DFT results

Within PBEsol, Ga_Ge (site 2 of 4) in SnGe5 in C2221 (1 in 20) (remark: doubtful: it relaxed to a cell whose proportions differ from the given one's by over 8%) is found to have a D(E) averaged from about 0.4 eV below to about 0.4 eV above EF of 0.157 states/eV per atom.

Within AM05, Nb4V2CN5 in P3m1 is found to have a D(E) averaged from about 0.4 eV below to about 0.4 eV above EF of 0.363 states/eV per atom.

Within HSE06, In_Sn (11-fold site) in LaRhSn5 in P4/mmm (1 in 20) (remark: doubtful: the cells may differ in a second way, such as a distortion that only some of them made, so their differences needn't come from the stated change) is found to have a D(E) averaged from about 0.4 eV below to about 0.4 eV above EF of 0.359 states/eV per atom.

Nb substituting for Si in Co2HfSi2 in I4/mmm (1 in 10) was studied in SG4, where its D(E) averaged from about 0.4 eV below to about 0.4 eV above EF equals 0.620 states/eV per atom.

Ti3TaN in Pm-3m was studied in HSE06, where its D(E) averaged from about 0.4 eV below to about 0.4 eV above EF equals 0.421 states/eV per atom.

Within BEEF-vdW, MgPdNiO4 in Imma is found to have a D(E) averaged from about 0.4 eV below to about 0.4 eV above EF of 0.319 states/eV per atom, a spin polarization near EF of 31.40 % and a largest atomic spin magnetic moment of 1.481 Bohr magnetons.

Within r²SCAN+SOC, Se_P (9-fold site) in YbRh6P4 in P3 (1 in 12) is found to have a D(E) averaged from about 0.4 eV below to about 0.4 eV above EF of 1.311 states/eV per atom.

Within HSE12s, V_Cu^0 in YCuMnGe2 in I-4m2 (25-atom cell) is found to have a D(E) averaged from about 0.4 eV below to about 0.4 eV above EF of 0.296 states/eV per atom, a spin polarization near EF of -35.35 %, a net spin magnetization integrated over the cell of 21.27 Bohr magnetons and a largest atomic spin magnetic moment of 4.265 Bohr magnetons.

Within PBEsol, V_Se^0 (site 1 of 2) in La8GeSe4S3 in R-3m (32-atom cell) is found to have a D(E) averaged from about 0.4 eV below to about 0.4 eV above EF of 0.564 states/eV per atom.

Within LDA, RuRhNiAl3 in P4mm is found to have a D(E) averaged from about 0.4 eV below to about 0.4 eV above EF of 0.329 states/eV per atom.

Within r2SCAN, As_Sb^0 (site 1 of 3) in In3AlAsSb3 in P3m1 (32-atom cell) is found to have a D(E) averaged from about 0.4 eV below to about 0.4 eV above EF of 0.046 states/eV per atom.

PtPd5 in P-6m2 was studied in r²SCAN+rVV10, where its D(E) averaged from about 0.4 eV below to about 0.4 eV above EF equals 1.769 states/eV per atom.